With r²SCAN, we obtain for Sc2VCo3 [P63/mmc] an EFG Vzz (Sc) of 1.39 ×10²¹ V/m², a Sc-site field-gradient asymmetry parameter of 0.00, a size of the Sc NMR quadrupolar coupling CQ of 7.37 MHz, a frequency of the uppermost Sc NQR line of 1.58 MHz, an EFG Vzz (V) of -3.54 ×10²¹ V/m² and a V-site field-gradient asymmetry parameter of 0.00.